Within PET-OMat-S (machine-learned potential), UWB₄ (Cmmm) is found to have a cell volume per atom of 10.5 Å3/atom. Sr₂Rh₃Sn (R-3m) was studied in r²SCAN, where its a equals 5.796 Å and its c equals 12.73 Å.